Relaxed structures from a DFT study of the etch step (*Si)2(*SiH)Si(NH2) + HF(g) + HF(g) → (*Si)2SiF(NH2) + *SiH2 + HF(g) (HF breaking the Si-Si dimer bond, with a second HF as the proton's relay) on Si(100)-(2×1), with one NH2 and one H on each dimer, and every NH2 on the same side of the row

They can include metastable forms, forms that only their symmetry keeps from distorting, and reference structures, such as a clean host or a free molecule. Many lattices were held, and may come from another functional. Learned potentials proposed many of the starting structures, and made any amorphous part.

A slab (2 F, 30 H, 4 N and 56 Si atoms), relaxed in r2SCAN+rVV10 with the first 32 atoms held:
92
Lattice="10.8715 0 0 0 10.8715 0 0 0 27.5" pbc="T T F"
H 0.806 0.806 6.005
H 6.239 0.804 6
H 1.912 1.912 6.005
H 7.35 1.914 6
H 3.524 3.524 6.005
H 8.957 3.522 6
H 4.63 4.63 6.005
H 10.068 4.632 6
H 0.804 6.239 6
H 6.242 6.242 6.005
H 7.348 7.348 6.005
H 1.914 7.35 6
H 3.522 8.957 6
H 8.959 8.959 6.005
H 4.632 10.068 6
H 10.066 10.066 6.005
Si 0 0 6.928
Si 5.436 0 6.928
Si 2.718 2.718 6.928
Si 8.154 2.718 6.928
Si 0 5.436 6.928
Si 5.436 5.436 6.928
Si 2.718 8.154 6.928
Si 8.154 8.154 6.928
Si 4.077 1.359 8.287
Si 9.513 1.359 8.287
Si 1.359 4.077 8.287
Si 6.795 4.077 8.287
Si 4.077 6.795 8.287
Si 9.513 6.795 8.287
Si 1.359 9.513 8.287
Si 6.795 9.513 8.287
Si 8.127 0.024 9.638
Si 5.449 2.701 9.646
Si 10.855 2.74 9.642
Si 8.178 5.413 9.639
Si 2.697 5.453 9.646
Si 0.028 8.122 9.639
Si 5.411 8.182 9.639
Si 2.741 10.852 9.642
Si 1.374 1.371 10.923
Si 4.066 4.073 10.938
Si 6.79 6.794 10.905
Si 9.511 9.506 10.899
Si 6.786 1.358 11.073
Si 9.523 4.082 11.073
Si 1.361 6.785 11.083
Si 4.075 9.515 11.079
Si 5.433 5.449 12.231
Si 8.159 8.143 12.217
Si 0.01 10.859 12.203
Si 2.723 2.709 12.281
Si 5.426 0.006 12.482
Si 8.149 2.727 12.45
Si 0.019 5.415 12.493
Si 2.729 8.14 12.474
Si 9.601 1.302 13.668
Si 6.726 4.157 13.697
Si 4.163 6.732 13.741
Si 9.436 6.85 13.708
Si 6.851 9.42 13.693
Si 1.299 9.586 13.695
Si 4.02 1.423 13.775
Si 1.44 3.997 13.786
Si 8.679 10.351 14.82
Si 4.965 3.232 14.944
Si 7.639 5.94 14.927
Si 10.376 8.652 14.895
Si 2.216 0.474 14.956
Si 0.493 2.161 14.974
Si 3.271 4.936 14.988
Si 5.954 7.675 14.991
H 5.389 2.968 16.344
H 8.034 5.548 16.317
H 10.691 8.337 16.326
H 2.522 0.048 16.35
F 5.762 0.283 16.498
N 8.199 10.853 16.539
H 7.078 0.224 16.562
N 10.79 2.35 16.626
N 5.697 8.254 16.592
N 3.071 5.371 16.659
H 5.48 9.246 16.696
H 10.229 3.175 16.81
H 8.782 0.758 16.863
H 2.375 6.058 16.917
H 5.176 7.679 17.242
H 8.315 10.083 17.197
H 4.762 0.988 17.317
H 0.635 2.283 17.341
H 3.104 4.626 17.343
F 4.081 1.444 17.839
